According to HSE06 on r2SCAN geometries, the CTB on (111) in gallium(III) antimonide [F-43m, #216] (rotation-type twin, biaxially compressed by 2% in the fault plane, boundary-to-boundary separation 36 Å) (remark: not checked against measurements) has a calculated band gap of the unfaulted crystal of 0.901 eV.